At the PBE+U level, AgNiVO₄ [Pnma, no. 62] shows a total magnetic moment per atom of 0.0 μB per atom.
At the DFT-PBE level, B2 CoFe shows a total magnetic moment per atom of 2.2 μB per atom. Measurements on CoFe (Pm-3m) find a saturation moment per atom of 2.35 μB (CsCl type (B2), atomically ordered).